Within PBEsol ΔSCF on r2SCAN+rVV10 geometries, a surface Ir atom (bonded to 9 Ir, and to C and Ir of the adsorbate; 0.3 Å above the adsorbate-free surface's top heavy atom) beside intact adsorbed (1,3-cyclohexadiene)(methylcyclopentadienyl)iridium on clean Ir(111) (areal coverage of 0.98 per square nanometer) (remark: its lab check passed, but had no case like this; partly dissociated, with a bond stretched by over 18%) is found to have an E<sub>B</sub>(Ir 4f7/2) (E<sub>F</sub> = 0, calibrated to one experimental line) of 60.48 eV and an Ir 4f7/2 binding energy shift relative to the substrate peak of -0.33 eV.